DFT results

Formula, Symmetry, Method, "Computed smallest direct band-gap energy E_g,dir [eV]"
hexagonal barium hydroxide (Ba(OH)2), P63mc, r²SCAN+rVV10, 4.21
trigonal Mn2SrSb2, P-3m1, r2SCAN, 1.27